Computed values

Calculations on a neutral scandium antisite on the gold site ($\mathrm{Sc_{Au}}$) (site 1 of 2) in Sc$_{5}$Au$_{4}$In in P4/mmm, #123 (40-atom cell, from the pure elements) with r2SCAN yield a ΔE$_{f}$ of 1.95 eV.
With PBEsol, we obtain for a neutral missing indium atom ($\mathrm{V_{In}}$) (site 2 of 4) in In$_{7}$AsSb$_{6}$ in I-4m2, #119 (28-atom cell, from the pure elements) a ΔE$_{f}$ of 2.28 eV.
With PBEsol, we obtain for a neutral missing nitrogen atom ($\mathrm{V_{N}}$) in NaSr$_{4}$B$_{3}$N$_{6}$ in Im-3m, #229 (28-atom cell, from the pure elements) a ΔE$_{f}$ of 3.89 eV.
Calculations on a neutral aluminum antisite on the copper site ($\mathrm{Al_{Cu}}$) in CuAl$_{4}$ in I4/mmm, #139 (25-atom cell, Al-rich) with r2SCAN yield a ΔE$_{f}$ of 0.42 eV.
Calculations on a neutral missing hafnium atom ($\mathrm{V_{Hf}}$) in HfSe in P6$_{3}$/mmc, #194 (36-atom cell, Se-rich) with r2SCAN yield a ΔE$_{f}$ of -1.86 eV.
With PBEsol, we obtain for a neutral Fr interstitial in Fr2ScInCl6 in Fm-3m (30-atom cell, from the pure elements) a ΔE$_{f}$ of 1.54 eV.
With MACE-MPA-0 (machine-learned potential), we obtain for a neutral missing sulfur atom ($\mathrm{V_{S}}$) (site 5 of 5) in CdS in R3m, #160 (40-atom cell, S-rich) a ΔE$_{f}$ of 2.84 eV.
Calculations on a neutral titanium antisite on the hafnium site ($\mathrm{Ti_{Hf}}$) in ordered Hf$_{0.5}$Ti$_{1.5}$C in P-3m1, #164 (36-atom cell, from the pure elements) with PBEsol yield a ΔE$_{f}$ of 0.05 eV.